First-principles data

1. WB2 [R-3m]: DFT (r2SCAN) near-Fermi-level density of states (DOS, window half-width ≈ 0.2 eV) 0.125 states/eV per atom
2. CaY2Cu [P4/mmm], (110) surface, 4.9 Å film: HSEsol+SOC calculated band gap 0.00 eV
3. Sc3BiTe2 [I4/mmm], (110) slab, 11.7 Å film: r2SCAN+SOC calculated band gap 0.00 eV
4. MgRuO4 [I41/a]: AM05 calculated band gap 0.00 eV
5. Sc2Cu2Bi [P4/mbm], neutral nitrogen interstitial, 30-atom cell: DFT (r2SCAN) largest displacement of a host atom 0.131 Å
6. VSe2 (vanadium(IV) selenide) [Cmce], free-standing 2D crystal, 2 layers: r2SCAN+D3(BJ) net magnetic moment μ 0.33 Bohr magnetons per atom
7. BeZn3Se4 [R3m], (11-20) slab, 5.8 Å film: DFT (r2SCAN) conduction band minimum below the vacuum level 3.59 eV
8. Pd3CuZn [Cmcm]: HSE12s calculated band gap 0.00 eV
9. Nb2Mo2WAl [Cm]: DFT (r2SCAN) calculated band gap 0.00 eV
10. Hf4InC2Sb, slab model of the (11-20) surface, about 8 Å thick (on the ordered crystal's own axes), with As for the outermost Sb: DFT (PBEsol) mean nearest-neighbor separation 2.367 Å, thickness d from the bottommost to the topmost atom 7.218 Å, dNN between a substituted site and the rest of the film 2.743 Å
11. Ag4Al5 [I4/mmm], (100) slab, 17.1 Å film: DFT-LDA (remark: doubtful) near-Fermi-level density of states (DOS, window half-width ≈ 0.2 eV) 0.357 states/eV per atom
12. In5GaAs3Sb3 [Cm], neutral indium vacancy (site 1 of 5), 36-atom cell: DFT (r2SCAN) calculated highest occupied to lowest unoccupied eigenvalue gap 0.000 eV